{"formula": "HfZrO4", "sg": "Cmmm", "case": "Cr on Hf's site, with the pure elements as reservoirs", "xc": "r2SCAN with HSE06 band edges", "remark": "not checked against measurements", "formation energy ΔE_f with the Fermi level at the center of the bandgap [eV]": 4.89, "energetically most favorable charge state, Fermi level halfway between VBM and CBM [e]": -1}